DFT results

With DFT (LDA), we obtain for a neutral interstitial lithium atom (Li_i) in hafnium zirconate (HfZrO4) (space group #88) (24-atom cell, from the pure elements) (remark: doubtful: it includes the strain energy of another functional's geometry) a formation energy of 1.42 eV. Calculations on a neutral carbon vacancy defect (Va_C) (4-fold site) in SbVC2 (space group #160) (28-atom cell, from the pure elements) with DFT (LDA) (remark: doubtful: it includes the strain energy of another functional's geometry) yield a formation energy of -1.20 eV. Calculations on a neutral Si-on-Zr antisite in reidite (ZrSiO4) (space group I41/a) (24-atom cell, from the pure elements) with DFT-r2SCAN (remark: doubtful: it includes the strain energy of another functional's geometry) yield a formation energy of 6.94 eV. Calculations on a neutral S vacancy in TaMoS2Se2 (space group P-6m2) (24-atom cell, from the pure elements) with PBE+D3(BJ) yield a formation energy of 3.23 eV. With DFT-PBEsol, we obtain for a neutral antimony vacancy defect (Vac_Sb) in Cu4SbAs (space group #99) (24-atom cell, from the pure elements) (remark: doubtful) a formation energy of 1.73 eV. Calculations on a neutral oxygen vacancy defect (Vac_O) (next to 1 Fe and 1 Nb) in barium ferroniobate (Ba2FeNbO6) (space group #123) (30-atom cell, from the pure elements) with DFT-PBEsol (remark: not the ground state) yield a formation energy of 3.99 eV. With MACE-MPA-0 (machine-learned potential), we obtain for a neutral N vacancy (next to 5 Nb and 1 Ta) in TaNb3N4 (space group Pmm2) (32-atom cell, from the pure elements) a formation energy of 3.35 eV. Calculations on a neutral zinc vacancy defect (Vac_Zn) in Mg4ZnO5 (space group #166) (40-atom cell, from the pure elements) with DFT (LDA) (remark: doubtful: it includes the strain energy of another functional's geometry) yield a formation energy of 6.32 eV.